Within optB88-vdW, calcium titanate (CaTiO3) in R3c, rhombohedral is found to have an E_form of -3.50 eV/atom. In the lab, CaTiO3 (Pnma) shows a formation enthalpy of -1658.5 kJ/mol (298 K).
Ag2Cu2Al5In3 in Fmm2 was studied in HSE06 hybrid DFT, where its E_form equals -0.01 eV/atom.
Within DFT (PBEsol), SrNb2Au2 in I4/mmm is found to have an E_form of -0.04 eV/atom.
Bi4Ga4HgSe in R3m, rhombohedral was studied in r²SCAN+rVV10 (remark: doubtful: it includes the strain energy of another functional's geometry), where its E_form equals -0.05 eV/atom.
Within r2SCAN meta-GGA, SrCoRuGe2 in I-4m2 is found to have an E_form of -0.45 eV/atom.
Al2NiTi in Cmcm, orthorhombic was studied in DFT-LDA, where its E_form equals -0.54 eV/atom.
Within SCAN+rVV10, gamma-gallium selenide in R3m, rhombohedral is found to have an E_form of -0.61 eV/atom. In experiments on GaSe (phase not stated), the formation enthalpy is -38 kcal/mol (298 K).
Within r2SCAN meta-GGA, AgPtZn2 in Pmmm, orthorhombic is found to have an E_form of -0.33 eV/atom.
Al2Ga2Sb3P7 in Imm2, orthorhombic was studied in r2SCAN meta-GGA, where its E_form equals -0.08 eV/atom.
Within r²SCAN+D3(BJ)-ATM, ZnMgS2 in Pmc2_1, orthorhombic is found to have an E_form of -1.36 eV/atom.
Within DFT-LDA, In3GaSe4 in R3m (remark: doubtful: it includes the strain energy of another functional's geometry) is found to have an E_form of -0.50 eV/atom.
Within RPA@r²SCAN, lithium zirconate (Li2ZrO3) in Cmmm, orthorhombic is found to have an E_form of -2.96 eV/atom. In the lab, Li2ZrO3 (C2/c) shows a formation enthalpy of -1757.3 kJ/mol, or -3.0355 eV/atom (298 K).
GaTlSSe in P6_3mc, hexagonal was studied in r²SCAN+D3(BJ), where its E_form equals -0.45 eV/atom.
WRh3 in P63/mmc was studied in AM05, where its E_form equals -0.30 eV/atom.
Within DFT (PBEsol), AgCdInS3 in Cm is found to have an E_form of -0.49 eV/atom.
In2AuAg3Ca2 in P-4m2, tetragonal was studied in MACE-MPA-0 (machine-learned potential), where its E_form equals -0.39 eV/atom.
Within DFT-LDA, AuPt5 in Cmmm, orthorhombic (remark: doubtful: it includes the strain energy of another functional's geometry) is found to have an E_form of 0.05 eV/atom.
PtMnBr6 in R-3, rhombohedral was studied in HSE06 hybrid DFT (remark: not the ground state), where its E_form equals -0.67 eV/atom.
Within revTPSS, AlIn3Sb3As in Pmm2, orthorhombic (remark: doubtful: it includes the strain energy of another functional's geometry) is found to have an E_form of -0.07 eV/atom.
Within r2SCAN meta-GGA, TiHgSe2 in R3m is found to have an E_form of -0.97 eV/atom.
ScLa2 in C2/c was studied in HSE06 hybrid DFT (remark: doubtful: it includes the strain energy of another functional's geometry), where its E_form equals 0.10 eV/atom.
Within DFT (PBEsol), GaInS3 in P6_3/mmc, hexagonal is found to have an E_form of -0.53 eV/atom.
Within r²SCAN-L, Hf3NbN4 in P-6m2 is found to have an E_form of -1.68 eV/atom.
InZnLaCa in F-43m, cubic was studied in DFT (PBEsol), where its E_form equals -0.40 eV/atom.